Computed values

monoclinic Sc$_{8}$As$_{3}$Se$_{4}$ (space group C2/m, No. 12) by r2SCAN => length of lattice vector a 10.82 angstrom, b 10.83 angstrom, cell length c 7.644 angstrom, lattice angle β of the conventional cell 134.8 °
monoclinic Ti$_{6}$PtNiSi$_{8}$ (space group Pm, No. 6), neutral Pt on the Si site (Pt$_{Si}$) (site 4 of 8), 32-site supercell, all Δμ = 0 relative to the elemental phases by PBEsol => formation enthalpy -0.58 eV
orthorhombic NiYb (space group Pnma, No. 62), (010) surface plane, 11.7 Å thick film by r2SCAN => work function 3.15 eV
NbNiGe (space group I4/mmm), (001) surface, 19.3 Å film by HSE06 => work function 3.29 eV